{"compound": "ScBN2", "space_group": "P3m1", "method": "rMS-RPBEl", "direction-averaged hole mass mh (harmonic mean) [m0]": 1.229}
{"compound": "PbCdZn2Se4", "space_group": "P3m1", "method": "TASK", "direction-averaged hole mass mh (harmonic mean) [m0]": 0.746}
{"compound": "copper indium tin telluride (CuInSnTe4)", "space_group": "I-4", "method": "DFT (PBEsol)", "remark": "doubtful: the gap is so narrow that the bands may be inverted", "direction-averaged hole mass mh (harmonic mean) [m0]": 0.087}
{"compound": "zirconium sulfide (ZrS2)", "space_group": "P63mc", "system": "+1% biaxial strain in (0001), no Poisson relaxation", "method": "rev-vdW-DF2", "direction-averaged hole mass mh (harmonic mean) [m0]": 0.809, "E_strained − E_unstrained [meV per atom]": 2.025, "half-trace of the in-plane stress tensor (compression negative) [GPa]": 1.539}
{"compound": "strontium zirconium tin oxide (Sr2ZrSnO6)", "space_group": "Pmm2", "method": "DFT (PBEsol)", "remark": "doubtful", "direction-averaged hole mass mh (harmonic mean) [m0]": 1.158}
{"compound": "SrHgGeSe4", "space_group": "Ama2", "system": "external pressure of 1 GPa", "method": "r2SCAN meta-GGA", "direction-averaged hole mass mh (harmonic mean) [m0]": 0.591}
{"compound": "calcium silver sulfide (CaAg2S2)", "space_group": "P-3m1", "system": "external pressure of 20 GPa", "method": "r²SCAN+rVV10", "direction-averaged hole mass mh (harmonic mean) [m0]": 0.480, "50th-percentile optical transition energy [eV]": 5.907}
{"compound": "FeAsP", "space_group": "P2/m", "method": "SCAN+rVV10", "direction-averaged hole mass mh (harmonic mean) [m0]": 0.494}
{"compound": "tantalum niobium vanadium oxide (TaNb2VO10)", "space_group": "Cm", "method": "r2SCAN meta-GGA", "direction-averaged hole mass mh (harmonic mean) [m0]": 2.486}
{"compound": "indium gallium phosphide (In4GaP5)", "space_group": "I-4", "method": "OFR2", "direction-averaged hole mass mh (harmonic mean) [m0]": 0.154}
{"compound": "C2H8N4O3", "space_group": "P21/c", "system": "at 1 GPa", "method": "r²SCAN+D4", "remark": "doubtful", "direction-averaged hole mass mh (harmonic mean) [m0]": 3.520}
{"compound": "beryllium zinc selenide (BeZn3Se4)", "space_group": "P-43m", "method": "DFT-LDA", "direction-averaged hole mass mh (harmonic mean) [m0]": 0.286}
{"compound": "Ag2HfS2Se", "space_group": "C2/m", "method": "DFT (PBEsol)", "direction-averaged hole mass mh (harmonic mean) [m0]": 0.552}
{"compound": "Sb2S3", "space_group": "R-3c", "system": "external pressure of 1.5 GPa", "method": "GLLB-SC", "direction-averaged hole mass mh (harmonic mean) [m0]": 0.757}
{"compound": "C6H5IN2", "space_group": "P-1", "method": "optB88-vdW", "remark": "doubtful", "direction-averaged hole mass mh (harmonic mean) [m0]": 3.325}
{"compound": "Cs4Ca2Cl4IBr3", "space_group": "Amm2", "system": "under uniaxial strain of +1% in the [010] direction, other dimensions fixed", "method": "r2SCAN meta-GGA", "remark": "doubtful", "direction-averaged hole mass mh (harmonic mean) [m0]": 1.859}